Calculated properties

Q: What does r2SCAN + a Boltzmann size-effect model give for CaNi2Ge2 (space group I4/mmm) ((110) top surface, current in that plane and perpendicular to [1-10], single crystal with fully diffuse surfaces) (remark: not checked against measurements; its bulk resistivity comes from a calculation that missed its lab check)?
A: The square-wire resistivity at 295 K (5 nm wide) is 30.8 μΩ cm, the square-wire resistivity at 295 K (10 nm wide) is 23.8 μΩ cm and the square-wire resistivity at 295 K (20 nm wide) is 20.0 μΩ cm.

Q: What does r2SCAN + a Boltzmann size-effect model give for tetragonal Ni2CaP2 (space group I4/mmm, No. 139) ((111) top surface, current along [1-10], single crystal with fully diffuse surfaces) (remark: not checked against measurements; its bulk resistivity comes from a calculation that missed its lab check)?
A: The square-wire resistivity at 295 K (5 nm wide) is 47.0 μΩ cm, the square-wire resistivity at 295 K (10 nm wide) is 33.0 μΩ cm and the square-wire resistivity at 295 K (20 nm wide) is 25.5 μΩ cm.

Q: What does r2SCAN+SOC + a Boltzmann size-effect model give for HfRh3 (space group Pm-3m) (averaged over orientations, single crystal with fully diffuse surfaces) (remark: not checked against measurements; its bulk resistivity comes from a calculation that missed its lab check)?
A: The square-wire resistivity at 295 K (5 nm wide) is 27.3 μΩ cm, the square-wire resistivity at 295 K (10 nm wide) is 19.4 μΩ cm, the square-wire resistivity at 295 K (20 nm wide) is 15.4 μΩ cm and the square-wire resistivity at 295 K (50 nm wide) is 13.1 μΩ cm.

Q: What does r2SCAN + a Boltzmann size-effect model give for D022-TiGa3 (space group I4/mmm) ((101) top surface, current along [010], single crystal with fully diffuse surfaces) (remark: not checked against measurements; its bulk resistivity comes from a calculation that missed its lab check)?
A: The square-wire resistivity at 295 K (5 nm wide) is 45.3 μΩ cm, the square-wire resistivity at 295 K (10 nm wide) is 28.0 μΩ cm and the square-wire resistivity at 295 K (20 nm wide) is 19.3 μΩ cm.

Task: estimate the r2SCAN + a Boltzmann size-effect model result for Zr2Si (space group I4/mcm) ((110) top surface, current along [001], single crystal with fully diffuse surfaces) (remark: not checked against measurements; its bulk resistivity comes from a calculation that missed its lab check).
Answer: square-wire resistivity at 295 K (5 nm wide) 23.6 μΩ cm, square-wire resistivity at 295 K (10 nm wide) 17.7 μΩ cm and square-wire resistivity at 295 K (20 nm wide) 14.6 μΩ cm

Q: What does r2SCAN + a Boltzmann size-effect model give for monoclinic AlAu (space group P21/m, No. 11) ((111) top surface, current in that plane and perpendicular to [1-10], single crystal with fully diffuse surfaces) (remark: not checked against measurements; its bulk resistivity comes from a calculation that missed its lab check)?
A: The square-wire resistivity at 295 K (5 nm wide) is 27.2 μΩ cm, the square-wire resistivity at 295 K (10 nm wide) is 18.2 μΩ cm and the square-wire resistivity at 295 K (20 nm wide) is 13.6 μΩ cm.

Q: What does RPBE + a Boltzmann size-effect model give for tetragonal Mo3B2 (space group P4/mbm, No. 127) (averaged over orientations, single crystal with fully diffuse surfaces) (remark: not checked against measurements; its bulk resistivity comes from a calculation that missed its lab check)?
A: The square-wire resistivity at 295 K (5 nm wide) is 42.3 μΩ cm, the square-wire resistivity at 295 K (10 nm wide) is 32.8 μΩ cm, the square-wire resistivity at 295 K (20 nm wide) is 28.2 μΩ cm and the square-wire resistivity at 295 K (50 nm wide) is 25.6 μΩ cm.

Q: What does r2SCAN + a Boltzmann size-effect model give for cubic Rh3Ti (space group Pm-3m, No. 221) ((111) top surface, current in that plane and perpendicular to [10-1], single crystal with fully diffuse surfaces) (remark: not checked against measurements; its bulk resistivity comes from a calculation that missed its lab check)?
A: The square-wire resistivity at 295 K (5 nm wide) is 26.5 μΩ cm, the square-wire resistivity at 295 K (10 nm wide) is 19.2 μΩ cm and the square-wire resistivity at 295 K (20 nm wide) is 15.4 μΩ cm.

Q: What does RPBE + a Boltzmann size-effect model give for orthorhombic RuSb (space group Pnma, No. 62) (averaged over orientations, single crystal with fully diffuse surfaces) (remark: not checked against measurements; its bulk resistivity comes from a calculation that missed its lab check)?
A: The square-wire resistivity at 295 K (5 nm wide) is 108 μΩ cm, the square-wire resistivity at 295 K (10 nm wide) is 93.4 μΩ cm, the square-wire resistivity at 295 K (20 nm wide) is 86.7 μΩ cm and the square-wire resistivity at 295 K (50 nm wide) is 82.9 μΩ cm.

Q: What does r2SCAN + a Boltzmann size-effect model give for orthorhombic CuS2 (space group Pnnm, No. 58) ((011) top surface, current along [100], single crystal with fully diffuse surfaces) (remark: not checked against measurements; its bulk resistivity comes from a calculation that missed its lab check)?
A: The square-wire resistivity at 295 K (5 nm wide) is 34.0 μΩ cm, the square-wire resistivity at 295 K (10 nm wide) is 25.2 μΩ cm and the square-wire resistivity at 295 K (20 nm wide) is 20.9 μΩ cm.

Q: What does r2SCAN + a Boltzmann size-effect model give for beta1-ZnNi (space group P4/mmm, No. 123) ((110) top surface, current along [001], single crystal with fully diffuse surfaces) (remark: not checked against measurements; its bulk resistivity comes from a calculation that missed its lab check)?
A: The square-wire resistivity at 295 K (5 nm wide) is 14.9 μΩ cm, the square-wire resistivity at 295 K (10 nm wide) is 8.75 μΩ cm and the square-wire resistivity at 295 K (20 nm wide) is 5.60 μΩ cm.

Q: What does r2SCAN+SOC + a Boltzmann size-effect model give for cubic Al2Pd (space group Fm-3m, No. 225) (averaged over orientations, single crystal with fully diffuse surfaces) (remark: not checked against measurements; its bulk resistivity comes from a calculation that missed its lab check)?
A: The square-wire resistivity at 295 K (5 nm wide) is 21.7 μΩ cm, the square-wire resistivity at 295 K (10 nm wide) is 14.0 μΩ cm, the square-wire resistivity at 295 K (20 nm wide) is 10.0 μΩ cm and the square-wire resistivity at 295 K (50 nm wide) is 7.74 μΩ cm.

Q: What does r2SCAN + a Boltzmann size-effect model give for hR6-CaSi2 ((10-10) top surface, current in that plane and perpendicular to [-12-10], single crystal with fully diffuse surfaces) (remark: not checked against measurements; its bulk resistivity comes from a calculation that missed its lab check)?
A: The square-wire resistivity at 295 K (5 nm wide) is 83.9 μΩ cm, the square-wire resistivity at 295 K (10 nm wide) is 57.6 μΩ cm and the square-wire resistivity at 295 K (20 nm wide) is 43.2 μΩ cm.

Task: estimate the PBEsol + a Boltzmann size-effect model result for tetragonal Pd5MgP (space group P4/mmm, No. 123) (averaged over orientations, single crystal with fully diffuse surfaces) (remark: not checked against measurements; its bulk resistivity comes from a calculation that missed its lab check).
Answer: square-wire resistivity at 295 K (5 nm wide) 52.1 μΩ cm, square-wire resistivity at 295 K (10 nm wide) 32.2 μΩ cm, square-wire resistivity at 295 K (20 nm wide) 21.9 μΩ cm and square-wire resistivity at 295 K (50 nm wide) 15.8 μΩ cm

Q: What does RPBE + a Boltzmann size-effect model give for tetragonal SnAuCu (space group I4/mmm, No. 139) (averaged over orientations, single crystal with fully diffuse surfaces) (remark: not checked against measurements; its bulk resistivity comes from a calculation that missed its lab check)?
A: The square-wire resistivity at 295 K (5 nm wide) is 36.6 μΩ cm, the square-wire resistivity at 295 K (10 nm wide) is 25.0 μΩ cm, the square-wire resistivity at 295 K (20 nm wide) is 19.2 μΩ cm and the square-wire resistivity at 295 K (50 nm wide) is 15.9 μΩ cm.

Task: estimate the PBEsol + a Boltzmann size-effect model result for cubic In2PdLi (space group Fm-3m, No. 225) (averaged over orientations, single crystal with fully diffuse surfaces) (remark: not checked against measurements; its bulk resistivity comes from a calculation that missed its lab check).
Answer: square-wire resistivity at 295 K (5 nm wide) 34.5 μΩ cm, square-wire resistivity at 295 K (10 nm wide) 22.1 μΩ cm, square-wire resistivity at 295 K (20 nm wide) 15.8 μΩ cm and square-wire resistivity at 295 K (50 nm wide) 12.0 μΩ cm